formula  space group  theory  result
PuOs2Si2  I4/mmm  r2SCAN  V/N 17.0 Å³ per atom
Ca2LaYSe4  P2/m  r²SCAN+rVV10  spectral position of the reflectivity minimum 500 nm; reflectance at the dip 9 %
CaPt2GaGe  P4/nmm  r2SCAN  imaginary dielectric function ε2 (interband only) at 3 eV 6.7; imaginary dielectric function ε2 (interband only) at 5 eV 6.5
C16H21BrO  P21  r²SCAN+rVV10  first-neighbor distance r(C–H) 1.08 Å; first-neighbor distance r(C–O) 1.36 Å; closest C–C contact distance 1.39 Å; first-neighbor distance r(C–Br) 1.91 Å
Cu2MgGaS4  I-42m  r2SCAN  unscreened intraband plasma energy 2.29 eV; minimum unscreened plasma energy over polarizations 1.77 eV; lowest bulk plasmon energy 1.36 eV; width of the transparency window above the plasmon 0.38 eV; fraction of incident sunlight absorbed by an opaque specimen 74 %; light transmittance τv of a 10 nm layer 93 %
Y5NpN6  C2/m  r2SCAN  formation enthalpy -1.90 eV/atom
Ti4SbAs2P  P-3m1  r2SCAN  logarithmic volume derivative of the magnetic moment 8.68; inverse volume compressibility 111 GPa
MnPaSe3  Cmcm  r2SCAN  3d orbital population per Mn atom (occupied states) 5.3; band center ε_3d − E_VBM of occupied Mn states -3.81 eV; 6d orbital population per Pa atom (occupied states) 2.5; 5f orbital population per Pa atom (occupied states) 1.8; band center ε_5f − E_VBM of occupied Pa states -1.42 eV; 4p orbital population per Se atom (occupied states) 4.6